First-principles data

We ran MACE-MPA-0 (machine-learned potential) on AuCu2Ni6Sn3 (space group Immm) (-2% isotropic strain within the (100) plane) and found that its strain energy E_s is 8.384 meV per atom and its half-trace of the in-plane stress tensor (compression negative) is -5.090 GPa.
When MoN2W (space group Imm2) (+1.2% isotropic strain within the (001) plane) is calculated with PET-OMat-S (machine-learned potential), the strain energy E_s is 5.864 meV per atom and the half-trace of the in-plane stress tensor (compression negative) is 7.544 GPa.
We ran DFT (PBEsol) on O8SiSnZn4 (space group I-4) (-0.5% isotropic strain within the (110) plane) and found that its strain energy E_s is 0.360 meV per atom and its half-trace of the in-plane stress tensor (compression negative) is -0.853 GPa.
When AlO3V (space group R-3) ((0001) in-plane biaxial strain of -4.5%, no out-of-plane cell relaxation) is calculated with MACE-MPA-0 (machine-learned potential), the strain energy E_s is 76.16 meV per atom and the half-trace of the in-plane stress tensor (compression negative) is -30.97 GPa.